First-principles data

## interstitial H in amorphous Ga-Zn-O with an Ga/Zn atomic ratio of 1/5, 150-atom supercell, sample 7
DD-PBE0 + transition-state theory with r²SCAN prefactors results
remark: a learned potential made the glass; the activation energy is too high, to judge by measurements
log₁₀(D₀ / cm² s⁻¹) for charge state +1, 100–400 °C: -1.0